Calculated properties

Compound & Symmetry & System & Method & Remark & Result \\
\hline
ordered Hf₀.₅Zr₀.₅O₂ & P1̄ & C at an interstitial site (Cᵢ), an ordered alloy & DFT-HSE06 & - & C–O nearest-neighbour bond length for charge +4 1.28 Å; C–O nearest-neighbour bond length for charge +2 1.31 Å; C–O nearest-neighbour bond length for charge +1 1.40 Å; C–O nearest-neighbour bond length for charge 0 1.45 Å \\
Pb2ZrTiO6 & R3m & interstitial C & DFT-r2SCAN & - & C–O nearest-neighbour bond length for charge +4 1.29 Å; C–O nearest-neighbour bond length for charge -2 1.44 Å \\
ferroelectric LiNbO₃ & R3c & C at an interstitial site (Cᵢ) & DFT-r2SCAN & this charge state isn't settled & C–O nearest-neighbour bond length for charge +4 1.28 Å; C–O nearest-neighbour bond length for charge +3 1.30 Å; C–O nearest-neighbour bond length for charge +2 1.42 Å; C–O nearest-neighbour bond length for charge 0 1.38 Å \\
quartz-type GeO₂ & - & C at the O position (CO) & DFT-HSE06 & this charge state isn't settled & C–O nearest-neighbour bond length for charge +4 1.11 Å; displacement of C from the lattice site in charge state +4 1.09 Å; C–O nearest-neighbour bond length for charge +2 1.19 Å; displacement of C from the lattice site in charge state +2 0.40 Å; C–O nearest-neighbour bond length for charge 0 1.20 Å; displacement of C from the lattice site in charge state 0 0.36 Å \\